Simulation summary

formula; system; functional; remark; ω_harm [cm^-1]; Morse-estimated fundamental ν01 [cm^-1]; harmonic frequency with H replaced by D [cm^-1]
SiO2(101) (α-cristobalite, 4.9 single silanols/nm²); band of the O-H stretch of OH bonded to Si (one mode per cell) at the reacting site before the step O-SiMe3* + Sn(NMe2)4 → O-Sn(NMe2)3* + SiMe3(NMe2) (earlier: SiMe3(NMe2) binds at O-H and loses NMe2 as HNMe2), 1.6 nm² cell; r2SCAN+rVV10; such values missed their lab check in r2SCAN+rVV10; 3783; 3595; 2755